First-principles data

tetragonal scheelite bismuth vanadium tetraoxide
functional: r2SCAN+D3(BJ)
static dielectric constant: 61.3
measured: BiVO4 (monoclinic scheelite): static permittivity = 68 (ceramic, at microwave frequency)

CrGe₂ (I4/mmm, no. 139)
functional: DFT-HSE06
remark: without LO-TO splitting
top zone-centre optical mode: 305 cm^-1

TiCu3 (Fm-3m), on the lattice of VCu3
functional: rSCAN
density of electronic states g(E) within roughly 0.2 eV on either side of the Fermi level: 0.663 states/eV per atom
Fermi velocity averaged over the Fermi surface: 3.569 10⁵ m/s

half-Heusler LiInGe (F-43m)
functional: DFT-PBEsol
calculated band-gap energy: 0.00 eV

Si₂CGe (P3m1, no. 156), +2.4% biaxial strain in the (0001) plane
functional: DFT-PBEsol
density of electronic states g(E) within roughly 0.2 eV on either side of the Fermi level: 0.228 states/eV per atom
Fermi velocity averaged over the Fermi surface: 4.614 10⁵ m/s
free-carrier plasma energy averaged over all directions: 3.142 eV
ħω_p,ab: 3.620 eV
Drude plasma frequency for light polarized along c: 1.845 eV
ρ0λ averaged over transport directions: 25.78 10⁻¹⁶ Ω m²

In₂Cu₂Ni₃Co (Fmmm, no. 69)
functional: PET-OMat-S (machine-learned potential)
remark: doubtful: the cell and its end members may not have kept one structure
ΔH_mix relative to Ni₂CuIn (P4/mmm) and Co₂CuIn (P4/mmm): 8.811 meV/atom

InGa3P3Sb (P3m1)
functional: DFT-r2SCAN
frequency of the lowest Γ-point optical mode (negative values denote imaginary frequencies): 44.80 cm^-1

Hf3Ni6Zn2Ga (Immm)
functional: MACE-MPA-0 (machine-learned potential)
incompressibility: 148 GPa